Task: estimate the PET-OMat-S (machine-learned potential) result for CaZn5Se6 [C2/m].
Answer: average volume per atom 21.3 Å^3/atom